Computed values

DFT (r2SCAN) gives RuSr8Si in P4/nmm a computed bandgap energy of 0.00 eV.
DFT (r2SCAN) predicts that Ru2MnGe in Fm-3m has a computed bandgap energy of 0.00 eV.
DFT (r2SCAN) gives VZrP in Pnma a computed bandgap energy of 0.00 eV.
hybrid DFT (HSE06) gives Al8Sr14Ge3 in R-3 a computed bandgap energy of 0.28 eV.
r²SCAN+rVV10 predicts that GaIn3Br4 in Cmcm has a computed bandgap energy of 1.14 eV.
hybrid DFT (HSE06) gives Pd2NaKH6 in Fm-3m a computed bandgap energy of 0.00 eV.
hybrid DFT (HSE06) predicts that Mg4SrGeSb2 in R-3m has a computed bandgap energy of 0.95 eV.
hybrid DFT (HSE06) predicts that NbBr3F6 in C2 has a computed bandgap energy of 3.00 eV.
hybrid DFT (HSE06) gives hafnium pyroarsenate (HfAs2O7) in R-3 a computed bandgap energy of 6.23 eV.
DFT (r2SCAN) predicts that TlBa2PrCu2O7 in P4/mmm (remark: 4f levels left out) has a computed bandgap energy of 0.35 eV.
DFT (r2SCAN) predicts that Fe9Ti3Si4 in Pm-3m has a computed bandgap energy of 0.00 eV.
r²SCANh gives wurtzite manganese(II) oxide in P6_3mc a computed bandgap energy of 1.60 eV. Measurements on MnO (Fm-3m) find a band gap of 3.6 eV (298 K).
DFT (r2SCAN) gives IrV3Zr2 in P6_3/mmc a computed bandgap energy of 0.00 eV.
hybrid DFT (HSE06) predicts that InLaSiO5 in C2/c has a computed bandgap energy of 5.40 eV.
GW (G0W0 from r²SCAN) predicts that KScF4 in Amm2 (start: r²SCAN) has a computed bandgap energy of 10.91 eV.
hybrid DFT (HSE06) gives TlRbTe in P2_13 a computed bandgap energy of 2.01 eV.